crystal & case & method & remark & result \\
\hline
bare W(110) & trimethylaluminium adsorbed on a full inhibitor layer of aniline (bound by aniline → C6H6N* + ½ H2; 2.7 per nm²), 1.48 nm² cell & transition-state theory on r2SCAN+rVV10 & not checked against measurements; with estimated vibrations & log10 of the pre-exponential for desorption of the adsorbed molecule without reaction, in s⁻¹, at 250 °C 19.3 \\
clean (0001) facet of Ru & RuO4 adsorbed on a full inhibitor layer of HCOOH (bound by HCOOH → CHO2* + ½ H2; 7.6 per nm²), simulation cell cross-section 1.57 nm² & transition-state theory on r2SCAN+rVV10 & not checked against measurements; with estimated vibrations & log10 of the pre-exponential for desorption of the adsorbed molecule without reaction, in s⁻¹, at 250 °C 17.7 \\
AlN(0001), with NH2 on three in four of the top Al atoms and NH3 on the rest, carrying the product of Mo(C6H6)2 → Mo(C6H6)* + C6H6 & H2 adsorbed, simulation cell cross-section 1.00 nm² & transition-state theory on r2SCAN+rVV10 & not checked against measurements; the polar slab has an unscreened field; the precursor's own reaction is doubtful & log10 of the pre-exponential for desorption of the adsorbed molecule without reaction, in s⁻¹, at 250 °C 11.3; log10 of the rate coefficient for molecular desorption in s⁻¹ at 150 °C 11.7; log10 of the rate coefficient for molecular desorption in s⁻¹ at 250 °C 11.6; log10 of the rate coefficient for molecular desorption in s⁻¹ at 350 °C 11.5; log10 of the rate coefficient for molecular desorption in s⁻¹ at 450 °C 11.5 \\
hydroxylated monoclinic ZrO$_{2}$($\bar{1}$11) with 4.5 bridging OH nm⁻² & HfCl4 adsorbed on a full inhibitor layer of acetylacetone (enol) (bound by Hacac + OH* → C5H7O2* + H2O; 3.0 per nm²), less one molecule per cell,, simulation cell cross-section 1.33 nm² & transition-state theory on r2SCAN+rVV10 & not checked against measurements; the reference layer relaxed to a lower form; with estimated vibrations & log10 of the pre-exponential for desorption of the adsorbed molecule without reaction, in s⁻¹, at 250 °C 19.1; log10 of the rate coefficient for molecular desorption in s⁻¹ at 150 °C -4.9; log10 of the rate coefficient for molecular desorption in s⁻¹ at 250 °C -0.3; log10 of the rate coefficient for molecular desorption in s⁻¹ at 350 °C 2.8 \\